Crystal & Symmetry & Theory & States at the Fermi level [per eV per atom] \\
\hline
ScHf2ZnN & P4/mmm & DFT (r2SCAN) & 0.41 \\
Ir3SrSi7 & #167 & DFT (r2SCAN) & 0.25 \\